Simulation summary

BaGa2SiO6 (space group C2/c, No. 15) by DFT (r2SCAN) (remark: without LO-TO splitting) => highest-frequency Γ mode without LO–TO splitting 1047 cm-1
InGaF6 (space group R-3), holes by r2SCAN + SOC (remark: The holes are so heavy that they may hop rather than move in bands, which the calculation assumes) => thermopower at 900 K for a doping level of 1e+18 cm⁻³ 934 μV K⁻¹, thermopower at 900 K for a doping level of 1e+19 cm⁻³ 736 μV K⁻¹, thermopower at 900 K for a doping level of 1e+20 cm⁻³ 538 μV K⁻¹, thermopower at 900 K for a doping level of 1e+21 cm⁻³ 340 μV K⁻¹
ordered Mg0.25Hg0.75Te (space group Pmn21, No. 31) by r2SCAN and r2SCAN+rVV10 => max. polar LO freq. 259 cm-1
Ti5CuSb2 (space group I4/mcm, No. 140) by DFT (r2SCAN) => average linear TEC at T = 1000 K 12.5 ppm/K, average linear TEC at T = 1300 K 12.6 ppm/K